DFT (r2SCAN) gives Fr$_2$CuH$_3$ [#15] a mean Bader atomic volume of francium of 45.1 Å³, a mean Bader atomic volume of copper of 19.8 Å³ and a mean Bader atomic volume of hydrogen of 14.5 Å³.
DFT (r2SCAN) predicts that MoPd$_3$Pt$_4$ [#139] has a mean Bader atomic volume of molybdenum of 12.2 Å³, a mean Bader atomic volume of palladium of 14.2 Å³ and a mean Bader atomic volume of platinum of 16.5 Å³.
DFT (r2SCAN) predicts that Pd2ZrSn [P63/mmc] has a mean Bader atomic volume of palladium of 19.7 Å³, a mean Bader atomic volume of zirconium of 14.6 Å³ and a mean Bader atomic volume of tin of 20.1 Å³.
DFT (r2SCAN) predicts that ordered Ta$_{0.3}$Nb$_{0.7}$ [#12] has a mean Bader atomic volume of tantalum of 19.1 Å³ and a mean Bader atomic volume of niobium of 17.6 Å³.
DFT (r2SCAN) predicts that Ca$_3$PtAl$_3$Si$_2$ [#189] has a mean Bader atomic volume of calcium of 13.2 Å³, a mean Bader atomic volume of platinum of 38.1 Å³, a mean Bader atomic volume of aluminum of 11.7 Å³ and a mean Bader atomic volume of silicon of 33.1 Å³.
DFT (r2SCAN) gives Ta6PtIn [Pm-3] a mean Bader atomic volume of tantalum of 16.7 Å³, a mean Bader atomic volume of platinum of 23.2 Å³ and a mean Bader atomic volume of indium of 19.3 Å³.
r2SCAN+U predicts that NaPb2MoF8 [P2/m] has a mean Bader atomic volume of sodium of 9.4 Å³, a mean Bader atomic volume of lead of 21.1 Å³, a mean Bader atomic volume of molybdenum of 13.0 Å³ and a mean Bader atomic volume of fluorine of 15.3 Å³.
r2SCAN+rVV10 gives C9H16BNS [Cc] a mean Bader atomic volume of carbon of 10.6 Å³, a mean Bader atomic volume of hydrogen of 7.1 Å³, a mean Bader atomic volume of boron of 2.9 Å³, a mean Bader atomic volume of nitrogen of 8.2 Å³ and a mean Bader atomic volume of sulfur of 28.2 Å³.
r2SCAN+rVV10 gives ZnScInSe3 [P21/m] a mean Bader atomic volume of zinc of 13.3 Å³, a mean Bader atomic volume of scandium of 10.8 Å³, a mean Bader atomic volume of indium of 29.8 Å³ and a mean Bader atomic volume of selenium of 32.1 Å³.
DFT (r2SCAN) gives HoCr$_6$Ge$_6$ [#38] a mean Bader atomic volume of holmium of 15.6 Å³, a mean Bader atomic volume of chromium of 12.1 Å³ and a mean Bader atomic volume of germanium of 19.3 Å³.
DFT (r2SCAN) gives TiCoRhAl [F-43m] a mean Bader atomic volume of titanium of 9.1 Å³, a mean Bader atomic volume of cobalt of 15.3 Å³, a mean Bader atomic volume of rhodium of 22.3 Å³ and a mean Bader atomic volume of aluminum of 6.5 Å³.
DFT (r2SCAN) predicts that Cs3(B12Cl12)I [R-3m] has a mean Bader atomic volume of cesium of 43.0 Å³, a mean Bader atomic volume of boron of 5.7 Å³, a mean Bader atomic volume of iodine of 73.1 Å³ and a mean Bader atomic volume of chlorine of 32.3 Å³.
DFT (r2SCAN) gives SrHgAs$_2$O$_7$ [#2] a mean Bader atomic volume of strontium of 17.1 Å³, a mean Bader atomic volume of mercury of 18.0 Å³, a mean Bader atomic volume of arsenic of 7.7 Å³ and a mean Bader atomic volume of oxygen of 14.9 Å³.
DFT (r2SCAN) gives PdPtSe$_2$ [#115] a mean Bader atomic volume of palladium of 20.9 Å³, a mean Bader atomic volume of platinum of 23.1 Å³ and a mean Bader atomic volume of selenium of 21.5 Å³.
DFT (r2SCAN) predicts that Ba$_5$ScTi$_4$O$_{15}$ [#8] has a mean Bader atomic volume of barium of 21.0 Å³, a mean Bader atomic volume of scandium of 8.2 Å³, a mean Bader atomic volume of titanium of 7.1 Å³ and a mean Bader atomic volume of oxygen of 12.8 Å³.
DFT (r2SCAN) predicts that Y$_4$In [#12] has a mean Bader atomic volume of yttrium of 26.3 Å³ and a mean Bader atomic volume of indium of 44.8 Å³.
DFT (r2SCAN) predicts that Li$_4$BeH$_6$ [#9] has a mean Bader atomic volume of lithium of 3.7 Å³, a mean Bader atomic volume of beryllium of 2.1 Å³ and a mean Bader atomic volume of hydrogen of 13.8 Å³.
DFT (r2SCAN) predicts that Ti2Ni [Fd-3m] has a mean Bader atomic volume of titanium of 12.4 Å³ and a mean Bader atomic volume of nickel of 19.4 Å³.
r2SCAN+rVV10 predicts that C$_8$H$_8$Br$_2$ [#14] has a mean Bader atomic volume of carbon of 10.3 Å³, a mean Bader atomic volume of hydrogen of 6.2 Å³ and a mean Bader atomic volume of bromine of 34.2 Å³.
DFT (r2SCAN) predicts that LaRh4Sn6 [I-42m] has a mean Bader atomic volume of lanthanum of 22.4 Å³, a mean Bader atomic volume of rhodium of 20.1 Å³ and a mean Bader atomic volume of tin of 22.4 Å³.
r2SCAN+rVV10 predicts that C$_6$H$_4$Cl$_3$NO$_2$S [#14] has a mean Bader atomic volume of carbon of 10.4 Å³, a mean Bader atomic volume of hydrogen of 5.9 Å³, a mean Bader atomic volume of oxygen of 18.3 Å³, a mean Bader atomic volume of nitrogen of 12.0 Å³, a mean Bader atomic volume of sulfur of 6.4 Å³ and a mean Bader atomic volume of chlorine of 28.6 Å³.
DFT (r2SCAN) gives Nb$_3$V$_3$Ir$_2$ [#25] a mean Bader atomic volume of niobium of 14.1 Å³, a mean Bader atomic volume of vanadium of 11.2 Å³ and a mean Bader atomic volume of iridium of 23.4 Å³.
DFT (r2SCAN) gives Mg2Al4Si5O18 [Cccm] a mean Bader atomic volume of magnesium of 4.8 Å³, a mean Bader atomic volume of aluminum of 3.5 Å³, a mean Bader atomic volume of silicon of 2.7 Å³ and a mean Bader atomic volume of oxygen of 17.5 Å³.
DFT (r2SCAN) predicts that CdBeS$_2$ [#115] has a mean Bader atomic volume of cadmium of 19.4 Å³, a mean Bader atomic volume of beryllium of 2.2 Å³ and a mean Bader atomic volume of sulfur of 27.9 Å³.